1. amorphous Si3N4 with 4.3 NH2 and 4.3 NH per nm², reaction [C5H7O2]* + Ti(NMe2)4 → NMe2* + [C5H7O2]Ti(NMe2)3 (Ti(NMe2)4 = tetrakis(dimethylamido)titanium) at a full inhibitor layer of acetylacetone (enol) (bound by Hacac + NH2* → C5H7O2* + NH3; 3.4 per nm²), 1.16 nm² cell, gas at 10 Pa: transition-state theory on rev-vdW-DF2//r2SCAN+rVV10 (remark: not checked against measurements; from a constrained structure, not a true saddle; its edge-sharing tetrahedra may be unusually reactive; one patch of a glass that a learned potential made; the slab has a lower form; with estimated vibrations) Arrhenius activation energy at 250 °C, relative to the adsorbed state 5.39 eV, log10 k_fwd (k_fwd in s⁻¹, adsorbed reactant) at 250 °C -41.1, log10 of the probability of reaction per gas-surface collision at 250 °C -54.6
2. amorphous SiO2 with 4.1 OH per nm², reaction O-H* + AlMe2(OiPr) → O-AlMe2* + iPrOH (AlMe2(OiPr) = isopropoxodimethylaluminium) at a full inhibitor layer of (dimethylamino)trimethylsilane (bound by SiMe3(NMe2) + H* → SiC3H9* + C2H7N; 2.8 per nm²), 1.45 nm² cell, gas at 10 Pa: transition-state theory on r2SCAN+rVV10 (remark: not checked against measurements; one patch of a glass that a learned potential made; the slab has a lower form; with estimated vibrations) Arrhenius activation energy at 250 °C, relative to the adsorbed state 0.65 eV, log10 of the frequency factor for reaction of the adsorbed molecule in s⁻¹ at 250 °C 9.0, log10 k_fwd (k_fwd in s⁻¹, adsorbed reactant) at 250 °C 2.8, log10 of the rate constant of the reverse reaction in s⁻¹ at 250 °C 5.1, log10 of the probability of reaction per gas-surface collision at 250 °C -9.5